Simulation summary

HfZrO₄ (HZO) in Pc, scandium atom occupying a hafnium lattice site adjacent to a strontium atom occupying a hafnium lattice site, polar orthorhombic phase, Hf and Zr in alternate (001) planes, charge 0, spin 1/2, about C1 symmetry, nucleus: Zr with 7 O at 2.02 to 2.32 Å, 2.12 Å from the atom with the most spin; PBEsol on HSE06 geometries (remark: a lower, rearranged state exists; the isotropic part lacks core polarization); anisotropic component (A∥ − A_iso)/2 of the ⁹¹Zr hyperfine tensor 0.76 MHz
baddeleyite-type hafnia, carbon atom occupying an oxygen lattice site adjacent to a zirconium atom occupying a hafnium lattice site, charge +1, spin 1/2, on the O site with 3 Hf at a mean 2.08 Å, about C1 symmetry, nucleus: Zr with 6 O at 2.08 to 2.22 Å and 1 C at 2.14 Å, part of the defect, 2.14 Å from the atom with the most spin; DD-PBE0 on HSE06 geometries (remark: the isotropic part lacks core polarization); anisotropic component (A∥ − A_iso)/2 of the ⁹¹Zr hyperfine tensor -2.28 MHz
zircon (ZrSiO₄), nitrogen atom occupying an oxygen lattice site adjacent to a phosphorus atom occupying a silicon lattice site, charge +1, spin 1/2, about Cs symmetry, nucleus: Zr with 7 O at 2.09 to 2.30 Å and 1 N at 2.26 Å, 2.26 Å from the atom with the most spin; HSE06 (remark: the isotropic part lacks core polarization); anisotropic component (A∥ − A_iso)/2 of the ⁹¹Zr hyperfine tensor 0.96 MHz
monoclinic zirconium dioxide in P2₁/c, hafnium atom occupying a zirconium lattice site adjacent to an oxygen self-interstitial, charge -1, spin 1/2, about C1 symmetry, nucleus: Zr with 8 O at 2.06 to 2.37 Å, 2.35 Å from the atom with the most spin; PBEsol on HSE06 geometries (remark: this charge is never the stable one; the isotropic part lacks core polarization); anisotropic component (A∥ − A_iso)/2 of the ⁹¹Zr hyperfine tensor -0.35 MHz